At the r2SCAN level, a Ga atom (bonded to 4 O; 3.95 Å from the defect) at an O vacancy holding one H (charge +1; as H on metal; the missing O was bonded to 1 Ga and 2 Zn; nearest metals Ga at 1.7 Å, Zn at 2.0 Å, Zn at 2.2 Å, Zn at 2.9 Å and Zn at 3.8 Å) in a-Ga-Zn-O (cation ratio Ga:Zn = 1:1) (remark: such values missed their lab check; a learned potential made the glass) shows a ⁷¹Ga quadrupolar coupling constant C_Q of 13.8 MHz and a quadrupolar asymmetry parameter ηQ of 0.77.